Calculated properties

Compound  Case  Functional  Remark  Energy of formation at the most favourable site as a hydroxyl group with two neighbouring trapped electrons (charge -1) [eV]
interstitial H in a-InGaZnO₄ at a reduced density of 5.53 g/cm³  number of atoms: 168, sample index: 6, Fermi level: CBM, reference: ½H₂  HISS  a learned potential made the glass; not checked against measurements; includes a lasting rearrangement of the glass  -0.28